We ran r²SCAN on Hf2Au2In (P42/mnm) and found that its abs. cross section per particle volume (small sphere in water, 400–700 nm) is 14 μm²/μm³ and its abs. cross section per particle volume (small sphere in water, 700–1350 nm) is 3.6 μm²/μm³.
We ran r²SCAN on Ca2Rh4SnGe3 (P-4m2) and found that its abs. cross section per particle volume (small sphere in water, 400–700 nm) is 25 μm²/μm³ and its abs. cross section per particle volume (small sphere in water, 700–1350 nm) is 5.4 μm²/μm³.